Computed values

crystal & symmetry & case & theory & result \\
\hline
orthorhombic W$_3$VS$_6$Se$_2$ & #44 & neutral Se$_{W}$ (next to 6 S), calculated in a cell of 24 atoms & HSE06+D3(BJ) & N(E) within ~0.4 eV of E$_F$ 0.141 states/eV per atom \\
tetragonal Fe$_6$Pt$_2$PdNi & #99 & Ru$_{Fe}$ (site 1 of 6), 4.17% Ru doping & r2SCAN & N(E) within ~0.4 eV of E$_F$ 0.668 states/eV per atom; spin polarization around the Fermi energy -57.92 %; net magnetic moment of the simulation cell (spin only) 78.53 Bohr magnetons; highest spin magnetic moment among all atomic sites 3.293 Bohr magnetons \\
TiAs & P213 & (001) surface, 10.0 Å film & r2SCAN+SOC & N(E) within ~0.4 eV of E$_F$ 0.589 states/eV per atom \\
monoclinic Ge$_3$Sb$_2$SeTe$_5$ & #8 & neutral V$_{Te}$ (site 5 of 5), calculated in a cell of 33 atoms & HSE06 & N(E) within ~0.4 eV of E$_F$ 0.358 states/eV per atom \\
tetragonal HfRh$_4$NiZn$_2$ & #123 & neutral Ni$_{Hf}$, calculated in a cell of 32 atoms & PBEsol & N(E) within ~0.4 eV of E$_F$ 0.861 states/eV per atom; spin polarization around the Fermi energy -25.12 %; net magnetic moment of the simulation cell (spin only) 8.693 Bohr magnetons; highest spin magnetic moment among all atomic sites 0.882 Bohr magnetons \\
trigonal Ta$_4$Nb$_2$C$_3$ & #157 & neutral V$_{Ta}$ (site 1 of 2), calculated in a cell of 27 atoms & r2SCAN & N(E) within ~0.4 eV of E$_F$ 0.437 states/eV per atom \\
TiTa2Mo & Immm & Zr substituting for Ta, 1 in 18 & r2SCAN+rVV10 & N(E) within ~0.4 eV of E$_F$ 1.107 states/eV per atom \\
FeCoSi & Pnma & - & HSE06 & N(E) within ~0.4 eV of E$_F$ 0.249 states/eV per atom; spin polarization around the Fermi energy -17.85 %; highest spin magnetic moment among all atomic sites 3.026 Bohr magnetons \\